Task: estimate the DFT (LDA) result for AlTiGeN (P6̄m2) (P = 1.5 GPa) (remark: doubtful).
Answer: density of states within about 0.2 eV of the Fermi energy 0.307 states/eV per atom